First-principles data

* MoCl5 adsorbed on hydroxylated monoclinic HfO2(001), with 7.6 bridging OH per nm², coverage 0.95 per nm², intact: ωB97M-V//r2SCAN+rVV10 (remark: not checked against measurements; at best metastable, as a reacted form is lower in r2SCAN+rVV10) adsorption energy E_ads (negative = exothermic) -2.38 eV
* the gas-phase oxidative addition Rh(acac)(CO) + H2S → RhH(acac)(SH)(CO), acac: acetylacetonate: transition-state theory with Eckart tunneling on PW6B95-D3(BJ)//ωB97X-D3(BJ) (remark: the same calculation in ωB97M-V missed its lab check on rates; in ωB97M-V at 300 °C it's limited by collisions, so only an upper bound; overstated, as the saddle lies below the reactants; may be far slower at low pressure) log10 k_HPL at 100 °C (k in cm³/molecule/s) -9.4, log10 k_HPL at 200 °C (k in cm³/molecule/s) -9.3, log10 k_HPL at 300 °C (k in cm³/molecule/s) -9.3, log10 k_HPL at 400 °C (k in cm³/molecule/s) -9.3